DFT results

According to DFT-HSE06, CuPt-ordered As2GaIn (11-20) (8.3 Å thick film) has an ionisation energy of 5.31 eV.
At the DFT-PBEsol level, Br2IP3Zn6 in P31m shows a K_0 of 31 GPa.
At the DFT-PBE level, a Sn dopant on an As site (site 4 of 4) in Al3As4In in R3m (with 6.25% tin) shows an a of 4.129 Å, a c-axis lattice parameter of 41.12 Å, a ⟨d_NN⟩ (dopant site, 4-fold coordination) of 2.702 Å and a change in average atomic volume of 1.355 %.
At the DFT-PBEsol level, a nanosheet of 1T-HfS2 (1 layer thick) shows a calculated E_g (direct) of 1.970 eV.
According to DFT-PBE, N2OTi2 in Cmc21 has a volume per atom of 16.7 Å^3/atom.
At the AM05 level, Li2BiAsO6 in R3 (remark: doubtful) shows a harmonic mean of the directional hole effective masses of 3.918 m₀.
According to MACE-MPA-0 (machine-learned potential), the (100) surface of Mg3F2Br4 in I4/mmm (11.8 Å film) has a γ_surf of 0.10 J m-2.
At the DFT-HSE06 level, B4 MgO (10-10) (14.3 Å thick film) shows a calculated bandgap energy of 4.38 eV. Experimentally, bulk MgO (rock-salt, Fm-3m) has a band gap of 7.8 eV (approximate).